r²SCAN with hybrid band edges gives Si with an a-B₀.₉Zn₀.₁O₁.₄₅ overlayer (remark: a learned potential made the glass; this method failed its lab check) a conduction band offset (B₀.₉Zn₀.₁O₁.₄₅ relative to Si) of 3.129 eV and a valence band offset (hole barrier) of 5.066 eV.
HSE06 with spin–orbit coupling predicts that the Al₀.₁₂₅Ga₀.₈₇₅As₀.₃₇₅P₀.₆₂₅/In₀.₂₅Al₀.₆₈₇₅Ga₀.₀₆₂₅As₀.₃₇₅P₀.₆₂₅ heterojunction, strained to GaAs (001) has a conduction-band offset (In₀.₂₅Al₀.₆₈₇₅Ga₀.₀₆₂₅As₀.₃₇₅P₀.₆₂₅ minus Al₀.₁₂₅Ga₀.₈₇₅As₀.₃₇₅P₀.₆₂₅) of -0.095 eV, a valence-band offset (Al₀.₁₂₅Ga₀.₈₇₅As₀.₃₇₅P₀.₆₂₅ minus In₀.₂₅Al₀.₆₈₇₅Ga₀.₀₆₂₅As₀.₃₇₅P₀.₆₂₅) of 0.390 eV, a calculated band gap of Al₀.₁₂₅Ga₀.₈₇₅As₀.₃₇₅P₀.₆₂₅ of 1.717 eV and a calculated band gap of In₀.₂₅Al₀.₆₈₇₅Ga₀.₀₆₂₅As₀.₃₇₅P₀.₆₂₅ of 2.013 eV.
r²SCAN+rVV10 with dielectric-dependent hybrid r²SCAN band edges gives tetragonal InGaP₂(112) [zincblende (110)] covered by zinc-blende BeTe(110) (remark: not checked against measurements) a valence-band offset (BeTe minus InGaP₂) of 0.06 eV and a conduction-band offset (BeTe minus InGaP₂) of 0.89 eV.
hybrid DFT (HSE06) gives tetragonal CuInSe₂(110) covered by cubic CdS(110) a valence-band offset (CdS minus CuInSe₂) of -1.22 eV. In experiments on the interface of CdS with CuInSe2, the valence band offset is 0.8 eV (CuInSe2's edge is the higher, film, Cu-poor polycrystalline CuInSe2, chemical-bath CdS, S/Se intermixed interface, photoelectron spectroscopy).
DFT (r2SCAN) predicts that monolayer MoS₂ with an a-PO₂.₁₄N₀.₂₄ overlayer (remark: a learned potential made the glass; this method failed its lab check) has a gate dielectric density of 1.888 g/cc and an optical dielectric constant of the insulator of 2.033.
r²SCAN+rVV10 with HSE06 band edges gives NaCl-type ThGe(100) deposited on cubic Si(100) (remark: this method failed a lab check: a barrier's change between two metals on one substrate) an n-type barrier height of 0.45 eV and a p-type barrier height of 0.67 eV.
r²SCAN+rVV10 predicts that monoclinic HfO₂(11-1)/orthorhombic Ag₂GeS₃(100) has a separation work of 0.40 J/m^2, a minimum atom–atom distance between film and substrate of 2.31 Å and an interface dipole Δ of -0.24 eV.
a dielectric-dependent hybrid with spin–orbit coupling gives the β-(AlₓGa₁₋ₓ)₂O₃ (x = 0.25)/β-(AlₓGa₁₋ₓ)₂O₃ (x = 0.625) heterojunction, strained to β-Al₀.₂₅Ga₁.₇₅O₃ (−201) a conduction-band offset (β-Al₁.₂₅Ga₀.₇₅O₃ minus β-Al₀.₅Ga₁.₅O₃) of 0.705 eV, a calculated band gap of β-Al₀.₅Ga₁.₅O₃ of 5.489 eV and a calculated band gap of β-Al₁.₂₅Ga₀.₇₅O₃ of 6.442 eV.
a dielectric-dependent hybrid with spin–orbit coupling gives the BaₓSr₁₋ₓTiO₃ (x = 0.5)/CaZrO₃ heterojunction, strained to CaZrO₃ (001) a valence-band offset (Ba₀.₅Sr₀.₅TiO₃ minus CaZrO₃) of 0.822 eV, a calculated band gap of Ba₀.₅Sr₀.₅TiO₃ of 3.195 eV and a calculated band gap of CaZrO₃ of 6.155 eV.
r²SCAN+rVV10 predicts that rhombohedral KNdTe₂(10-11)/hexagonal CdSe(10-10) has a separation work of 0.38 J/m^2, a minimum atom–atom distance between film and substrate of 2.84 Å and an interface dipole Δ of -1.16 eV.
r²SCAN+rVV10 predicts that P21/m Ta2Se3(10-1) on Pnnm OsSb2(101) (remark: this method failed a lab check: work of separation) has a separation work of 0.77 J/m^2.
r²SCAN+rVV10 gives Pm-3m Ti3AlN(100) on P4/nmm NaMgAs(001) a minimum atom–atom distance between film and substrate of 2.36 Å and an interface dipole Δ of 2.04 eV.